BaSrHfZrO6 (Pmmm) / r²SCAN (remark: doubtful: it includes the strain energy of another functional's geometry) / ΔHf -3.66 eV atom⁻¹
rhombohedral ordered Zr0.5Ti0.5N (R-3m), (10-10) surface, 5.3-Å-thick slab / PBE / theoretical VBM–CBM gap 0.00 eV
rhombohedral ordered GeTe0.75S0.25 (R3m) / PBEsol / Voigt–Reuss–Hill shear modulus 28.82 GPa / Young's modulus E in the Hill approximation 71.23 GPa / elastic modulus C11 92.38 GPa / elastic modulus C12 22.45 GPa / elastic modulus C13 33.02 GPa / elastic modulus C33 52.58 GPa
trigonal HfS3TeZr (P3m1) / optB88-vdW / N(E) within ~0.4 eV of EF 0.200 states/eV per atom